harmonic transition-state theory on RPBE//rev-vdW-DF2 predicts that the reaction N2H4* → NH2NH* + H* on Ru(0001) precovered with 11.8 O per nm² (1.02 nm² cell) has a log10 of the rate constant of the forward reaction in s⁻¹ at 200 °C of -1.3, a log10 of the rate constant of the forward reaction in s⁻¹ at 300 °C of 1.2, a log10 of the rate constant of the forward reaction in s⁻¹ at 400 °C of 3.1 and a log10 of the backward rate constant in site⁻¹ s⁻¹ at 300 °C and unit coverages of 5.2.
r2SCAN gives an O atom (bonded to 3 In and 1 Zn at 1.94 to 2.44 Å) in low-density amorphous structure of InGaZnO4 at 5.24 grams per cubic centimetre (pristine, quenched model 4) (remark: such values missed their lab check; a learned potential made the glass; the sign means little, as η is near 1) a C_Q(¹⁷O) of 2.21 MHz and an asymmetry ηQ of the quadrupole coupling tensor of 0.98.
rev-vdW-DF2 predicts that one K atom on free-standing monolayer 1H-TaS2 with two S vacancies, one in each face and as close as they can be (remark: not checked against measurements) has a penetration barrier through the sheet from the landing site of 4.34 eV.
PBEsol ΔSCF on r2SCAN+rVV10 geometries gives a C atom (bonded to H and 2 N, and to 2 Mo of the surface) of intact adsorbed 1,2,4-triazole on clean Mo(110) surface (at a coverage of 0.89/nm²) (remark: not checked against measurements) a core-level C 1s binding-energy shift (relative to C bonded to H and 2 N in gaseous triazole, 1.32 and 1.34 Å from its heavy neighbours, after adding the adsorbate-free surface's work function) of -2.07 eV.
r2SCAN-D4//ωB97X-D3(BJ) predicts that the metathesis reaction WOCl4 + AlH3 → WH(O)Cl3 + AlH2Cl in the gas phase (remark: not checked against measurements) has an enthalpy change of the reaction at 298 K of -79.9 kJ mol⁻¹.
PBE0-D3(BJ)/SMD//B3LYP-D4 gives the aqueous cleavage of the Si-O bond of Si(OH)3-OPO(OH)2 (a cluster model of phosphosilicate glass) by HF2⁻ (3 further explicit waters, etchant at 1 mol/L, associative path) (remark: this method missed its lab check; the change with temperature is unreliable) a common logarithm of the transition-state theory (TST) rate per bond per second in 1 molar etchant at 80 °C of 7.5.
r2SCAN predicts that YMgPd [P-62m, No. 189] (r2SCAN-relaxed structure) has a ⟨vF⟩ of 3.82 ×10⁵ m/s.
r2SCAN predicts that the copper-nitrogen pair (Cu_i–N_O) in monoclinic hafnium oxide (global-minimum configuration found for each charge state) (remark: not checked against measurements) has a P_min (q = 0), lowest principal value of the elastic dipole tensor Pij (P > 0 for expansion) of 6.8 eV, an intermediate eigenvalue of the elastic dipole tensor in charge state 0 (positive for lattice expansion) of 8.8 eV and a largest eigenvalue of the defect force-dipole tensor at charge 0 (positive when the defect expands the lattice) of 14.6 eV.